Σ5 (210) symmetric tilt grain boundary about the [001] axis in L12 Al3Sc, with W substituting for Al, solute coverage 0.89 atoms/nm² | r²SCAN | minimum W-Al distance: 2.66 Å | minimum W-Sc distance: 2.93 Å | expansion normal to the boundary relative to the clean boundary: -0.02 Å
silanol-terminated SiO2 (α-cristobalite, (101) face) with 4.9 single ≡Si–OH sites per nm², O atom (in C9H21HfO3; bonded to C and Hf; accepting an H bond from O; one of 3 alike) of the adsorbed product of the step O-H* + Hf(OiPr)4 → O-Hf(OiPr)3* + iPrOH, at a coverage of 0.61/nm² | r2SCAN+rVV10 (remark: the product may have lower forms) | bonded O–C distance: 1.43 Å | bonded O–Hf distance: 1.99 Å | H···acceptor distance of the hydrogen bond accepted from O: 1.77 Å | height above the topmost non-hydrogen atom of the adsorbate-free surface: 1.4 Å
F2 on an otherwise clean Ru(0001) surface, coverage 0.99 per nm², reacted: split into 2 × F (on Ru), 1 F-F bond opened | r2SCAN+rVV10 | summed Bader charge over the original adsorbate atoms: -1.33 e | change in work function on adsorption (ΔΦ): 0.22 eV
reaction 5/4 Mo3Si(s) + SiH4(g) → 3/4 Mo5Si3(s) + 2 H2(g) | optB88-vdW//rev-vdW-DF2 (remark: not checked against measurements) | reaction energy (electronic): -0.76 eV | Gibbs free energy of reaction at 200 °C and 1 bar partial pressure of each gas: -1.29 eV | Gibbs free energy of reaction at 300 °C and 1 bar partial pressure of each gas: -1.38 eV | Gibbs free energy of reaction at 400 °C and 1 bar partial pressure of each gas: -1.49 eV
Si(110) with an adlayer of H, band of the bend of GeH bonded to three Si (2 modes per cell) at the reacting site before the step H* + H* → H2(g) (at two bonded surface atoms (Si-H and Ge-H)), lateral cell size 1.3 nm² | PBEsol | intensity-weighted ⟨ν̃_harm⟩: 553 cm⁻¹
Y-doped wurtzite GaN with Y on 8.33% of cation sites, uniform switching path through layered-hexagonal, (0001) film, ε_biax = +3%, one quasirandom Ga44Y4N48 cell | HSE06 on r2SCAN+rVV10 geometries (remark: not checked against measurements) | polarization reversal barrier: 381.6 meV per formula unit
monoclinic (P21/c) Hf0.5Zr0.5O2 with Cd on 6.25% of the cation sites and compensating vacancies on 3.12% of the O sites, stress-free, one quasi-random Hf15Zr15Cd2O62 cell | r2SCAN+rVV10 | Z*(Cd), mean: 2.44 e | Z*(Hf), mean: 5.14 e | Z*(Zr), mean: 5.21 e | Z*(O), mean: -2.58 e
a-In–Ga–Zn–O with cation ratio In:Ga:Zn = 10:1:1, O atom (of a hydroxyl; neighbours Zn at 2.13 Å (which has 5 O), In at 2.20 Å (6 O), In at 2.28 Å (5 O); H at 1.003 Å; 1.0 Å from the defect) at interstitial H (charge +1; as a hydroxyl; nearest metals Zn at 2.4 Å, In at 2.6 Å, Ga at 2.6 Å, In at 2.7 Å and In at 2.8 Å), 1 eV broadening, energies calibrated against the measured ZnO peak | LAK with a full core hole on r2SCAN geometries (remark: such values missed their lab check; a learned potential made the glass) | onset energy of the oxygen K-edge NEXAFS spectrum at the 0.25 Mb level: 533.42 eV | O K-edge absorption centroid position in the 528–548 eV window: 539.33 eV | X-ray absorption peak energy E_p (O K edge, 1st of 2 peaks): 535.3 eV | O K-edge XAS peak position (peak 2 of 2): 539.0 eV
non-crystalline InGaZnO4 formed by cooling at 270 kelvin per picosecond, Zn atom (with a share of the trapped electrons; neighbours O at 1.92, 2.10 and 2.19 Å; nearest metal In at 2.68 Å; 1.73 Å from the defect) at an O vacancy (charge 0; the missing O was bonded to 1 In and 3 Zn; nearest metals In at 1.4 Å, Zn at 1.7 Å, Zn at 2.1 Å, Zn at 2.4 Å and Ga at 3.7 Å) | HSE06 ΔSCF on r2SCAN geometries (remark: not checked against measurements; a learned potential made the glass) | core-electron binding energy shift ΔCEBE of Zn 2p from the Zn mean in the defect-free film: 0.69 eV
4H-carborundum, Be dopant on a C site, 4H, Be_C(k), q = +4, Be atom relaxed off-site, akin to an Be_i–vacancy complex | PBEsol (remark: from a small supercell, whose images affect the defect strongly) | on-site force constant of Be along the softest direction: 8.4 eV/Å² | intermediate principal on-site spring constant k_mid of beryllium: 12.7 eV/Å² | Be self-force constant along the stiffest principal axis: 12.8 eV/Å²
AlFI2* → AlI2* + F* on Al/Co-terminated CoAl(110) | harmonic transition-state theory on RPBE//rev-vdW-DF2 (remark: the barrier may be too low, as DFT didn't follow the whole path) | log10 of the probability of reaction per surface impingement from the gas at 300 °C: -2.1
a-In–Ga–Zn–O with cation ratio In:Ga:Zn = 2:1:1, In atom (bonded to 6 O; 3.97 Å from the defect) at interstitial H (charge +1; as a hydroxyl; nearest metals In at 2.6 Å, Ga at 2.6 Å, In at 2.6 Å, Ga at 2.6 Å and In at 2.9 Å) | r²SCAN (remark: such values missed their lab check, which had only other elements; a learned potential made the glass; includes a lasting rearrangement of the glass) | C_Q(¹¹⁵In): -208 MHz | η (EFG): 0.16